First-principles data

crystal	symmetry	method	remark	frequency of the lowest Γ-point optical mode (negative values denote imaginary frequencies) [cm^-1]
Mg<sub>2</sub>SeI<sub>2</sub>	P-3m1	SevenNet-l3i5+D3(BJ) (machine-learned potential)	-	42.69
NiAu<sub>5</sub>Cu<sub>6</sub>	Cmmm	EAM (force field)	-	68.59
Zr<sub>2</sub>TiNbN<sub>4</sub>	P-6m2	PET-MAD-S 1.6 (machine-learned potential)	-	117.4
Ti8Ir2Ga	C2/m	MACE-MPA-0 (machine-learned potential)	-	83.17
Au<sub>6</sub>InSn<sub>3</sub>	Cmc2<sub>1</sub>	DFT-PBEsol	-	15.74
Pd<sub>7</sub>InSb<sub>2</sub>As<sub>2</sub>	C2/m	DFT-PBEsol	doubtful: it relaxed to a cell whose proportions differ from the given one's by over 8%	28.58
HfNb2Ga2	P4/mbm	DFT-PBEsol	-	89.96
Ta2NbWC2	P3m1	DFT-PBEsol	-	75.89
Pd<sub>6</sub>Ge<sub>2</sub>Sb	P-62m	DFT-PBEsol	-	53.83
VW<sub>4</sub>Si<sub>3</sub>	I4/mcm	DFT-PBEsol	-	104.2
Hf2PdCu2	P4/mbm	SevenNet-l3i5 (machine-learned potential)	doubtful: it relaxed to a cell whose proportions differ from the given one's by over 8%	42.90
AuCu<sub>4</sub>	I4/mmm	EAM (force field)	doubtful: it relaxed to a cell whose proportions differ from the given one's by over 8%	84.79
PbCd<sub>3</sub>Se<sub>2</sub>Te<sub>2</sub>	Amm2	PET-OMat-S (machine-learned potential)	-	24.40
Pt2Pd2Sn	C2/m	PET-OMat-S (machine-learned potential)	-	87.12
Ca<sub>6</sub>ZnGa	I4/mmm	MACE-MPA-0 (machine-learned potential)	-	56.08
AgCd2GaO4	I-42m	SevenNet-l3i5 (machine-learned potential)	-	45.82
SrAg2GaSi	I4mm	PET-OMat-S (machine-learned potential)	-	67.45
RhCu<sub>3</sub>Al<sub>6</sub>	P3m1	DFT-PBEsol	-	86.49
Mg<sub>6</sub>CuZn	I4/mmm	PET-MAD-S 1.6 (machine-learned potential)	-	37.63
PdZn<sub>5</sub>	Amm2	DFT-PBEsol	-	70.84
BaTeSe<sub>2</sub>	C2/c	PET-OMat-S (machine-learned potential)	-	47.01
Ta<sub>2</sub>CrS<sub>5</sub>Se	Cm	rVV10	-	88.25
V<sub>4</sub>Pd<sub>5</sub>	I4/mmm	DFT-PBEsol	-	93.38
Hf<sub>4</sub>MoPd	P4/mmm	DFT-PBEsol	-	37.64